Simulation summary

Q: What does DFT (PBEsol) give for Al2Co2GaIr [I4/mmm]?
A: The formation energy referenced to the P4/mmm phases of IrCo2Al3 and IrCo2Ga3 is 12.39 meV/atom, the ν_VRH is 0.281, the longitudinal wave velocity of the polycrystalline aggregate is 5.981 km s⁻¹, the S-wave velocity of the polycrystalline material is 3.298 km s⁻¹ and the θ_D from elastic constants is 476.7 K.

Q: What does HSE06 hybrid DFT give for ordered IrCo2Al0.5Ga2.5 [I4/mmm] (remark: doubtful)?
A: The formation energy referenced to the P4/mmm phases of IrCo2Al3 and IrCo2Ga3 is 12.67 meV/atom.

Q: What does HSE03 give for AlCo2Ga2Ir [I4mm] (remark: doubtful)?
A: The formation energy referenced to the P4/mmm phases of IrCo2Al3 and IrCo2Ga3 is 4.168 meV/atom.